Simulation summary

rhombohedral Ag$_{2}$ZrTeO$_{6}$ (space group R$\bar{3}$) by HSE06 → formation energy -1.47 eV atom⁻¹